compound	symmetry	case	method	remark	result
OsBiSe	P21/c	(001) surface, 12.0 Å film	HISS	doubtful: the run may have ended in a false, metastable or unconverged electronic or spin state	surface formation energy 1.35 J m⁻²
B2 TlLa	-	-	OFR2	doubtful: it includes the strain energy of another functional's geometry	ΔHf -0.49 eV per atom
monoclinic ZnTi8Sb2	C2/m	(110) surface, t_film = 7.8 Å	HSE	doubtful: it includes the strain energy of another functional's geometry	surface formation energy 1.81 J m⁻²
cubic Ga12Mg	Im-3	neutral Mg antisite on the Ga site, periodic cell with 26 atoms	r²SCAN	-	average DOS within approximately ±0.4 eV of the Fermi level 0.326 states/eV per atom